DFT results

Calculations on Pd6HgTe2 (I4mm) with r2SCAN yield a V/N of 19.0 Å3/atom. Calculations on RbPt4Si3 (P4/mmm) with r2SCAN yield a minimum over directions of the r2SCAN phonon-limited resistivity ρ at room temperature of 15.77 uOhm cm, a r2SCAN electrical resistivity anisotropy ratio (max/min) of 2.77, a r2SCAN electron-phonon resistivity at 77 K in the Ziman approximation of 3.18 uOhm cm, a phonon-limited temperature coefficient of resistivity α (r2SCAN, 300 K) of 0.37 % per K, an electron mean free time in the Drude model at room temperature of 15.1 fs and a ħω_p (r²SCAN) of 4.02 eV. Calculations on CsCu3Se2 (P-3m1) (element: Cu) with PET-OMAD, harmonic (on a structure that the potential relaxed and DFT didn't) yield a minimum optical mode frequency at Γ from a machine-learning force field (MLFF, imaginary modes negative) of 54 1/cm, a maximum phonon frequency at Γ from a machine-learned interatomic potential (no NAC) of 337 1/cm, a lowest phonon frequency at cell-doubling wavevectors from a machine-learning potential (negative if imaginary) of 22 1/cm, an imaginary soft-mode frequency from an ML potential (most negative value, 0 if none) of 0 1/cm, a phonon ω_max (MLIP) of 340 1/cm and a ⟨ω_ph⟩ (ML potential) of 125 1/cm. With r2SCAN, we obtain for TiCoGa (P-62m) a heat of formation of -0.47 eV per atom. With r2SCAN, we obtain for LiPmCu2As2 (P-3m1) (remark: 4f levels left out) a two-signed Seebeck coefficient at room temperature of 0 μV/K, an n-type N_v*K* at room temperature and a carrier density of 10²⁰ cm⁻³ of 3.4, a p-type N_v*K* at room temperature and a carrier density of 10²⁰ cm⁻³ of 2.6 and a Seebeck coefficient at zero doping and T = 300 K supported by both carrier scattering models of -5 μV/K. With r2SCAN+rVV10, we obtain for Ba2ZnTeO6 (R-3m) a density ρ of 6.72 g/cm3, an energy relative to competing phases of 8 meV atom⁻¹ and an atomisation energy per atom of 4.86 eV per atom. Calculations on CaZnF4 (I41/a) with r2SCAN with independent particles and HSE06's gap, at long wavelengths yield an independent-particle birefringence Δn in the long-wavelength limit of 0.006 and a zero-frequency IPA refractive index n(0) of 1.47. In the lab, it shows a refractive index of 1.465 (at 589 nm, in the basal plane). With r2SCAN, we obtain for NaAsF6 (P312) a maximum electromechanical coupling coefficient k_t² of 0.5 %, a largest e_33 over all crystal orientations of 0.07 C m⁻², a largest thin-film transverse piezoelectric coefficient e31,f of 0.23 C m⁻², a highest thin-film figure of merit for energy harvesting (e31,f²/ε) of 1.5 GPa, a hydrostatic piezoelectric coefficient d_h of 0.0 pC/N and a k²_max (thickness-shear mode) of 7.4 %.